Calculated properties

hexagonal WN₂(101̄1) surface (P6₄22), 15.8 Å thin film / r2SCAN+D3(BJ) / surface energy 1.81 J/m2